formula	symmetry	theory	remark	ΔE_f [eV per atom]
La3Ni2C6	I4/mmm, no. 139	r²SCAN	-	0.68
Hf5RhNi4	P4/mmm, no. 123	r²SCAN	-	-0.51
Sc8Au6CdIn	C2/m	rMS-RPBEl	doubtful: it includes the strain energy of another functional's geometry	-0.79
Pb2GeHgTe4	Cmmm, no. 65	r²SCAN	-	-0.21
TeSe	P63/mmc, no. 194	r²SCAN	-	0.27
InAl2	P-3m1, no. 164	WC	-	0.14
HfSn2PtS8	P3m1, no. 156	rev-vdW-DF2	-	-0.80
HfGeW2Si2	Amm2, no. 38	PET-OMAD-S (machine-learned potential)	-	-0.03
AgAuAl2O4	P-6m2, no. 187	SCAN	-	-2.22
AgScSe2	P3m1, no. 156	RPA@r2SCAN	doubtful: it includes the strain energy of another functional's geometry	-1.23
MgHgSn2P4	I-4, no. 82	MS-PBEl	-	-0.16
IrTi7	Fmmm, no. 69	GGA-PBEsol	-	-0.15
Ga4Te2SeS	R3m, no. 160	r2SCAN+rVV10	-	-0.53
Ba4IrO6	R-3c, no. 167	GGA-PBEsol	-	-2.28
V2MoO6	P-31m, no. 162	r²SCAN	-	-2.45
Pt6In8Si	R-3	r²SCAN	-	-0.57
YAu2Al	Fm-3m, no. 225	TM	-	-0.64
TiVGe2Si2	F222	r²SCAN	-	-0.33
Cs2PdSe2	Immm, no. 71	r²SCAN	-	-1.06
InAl5P2Sb4	Cm	PET-MAD-S 1.6 (machine-learned potential)	-	-0.32
dicalcium manganate (Ca2MnO4)	I4/mmm, no. 139	HSE	not the ground state; doubtful: it includes the strain energy of another functional's geometry	-2.53
CdZn3S2Te2	R3m, no. 160	PET-MAD-S 1.6 (machine-learned potential)	-	-0.68
SrNiS2O	Cmcm	rMS-RPBEl	doubtful: it includes the strain energy of another functional's geometry	-1.01
Ca4Rh2Au2CN	I4/mmm, no. 139	OFR2	doubtful: it includes the strain energy of another functional's geometry	-0.63
Al5GaAs5Se	P1, no. 1	r²SCAN	-	-0.32
Pt4Au2Ag3	C2/m, no. 12	r²SCAN	-	0.01
Al4NP2As	Pm, no. 6	PET-OMAD-S (machine-learned potential)	-	-0.59
CuAuAgIn	Pmm2	LDA	doubtful: it includes the strain energy of another functional's geometry	-0.06
UFe2Ge2	I4/mmm, no. 139	PET-OMat-S (machine-learned potential)	-	-0.24
titanium(IV) selenide (TiSe2)	P63/mmc, no. 194	TM	doubtful: it includes the strain energy of another functional's geometry	-1.05
CaSnCd2O4	P1	MACE-MPA-0+D3(BJ) (machine-learned potential)	-	-1.68
RuIr4Si5	Cmmm	vdW-DF2	doubtful: it includes the strain energy of another functional's geometry	0.02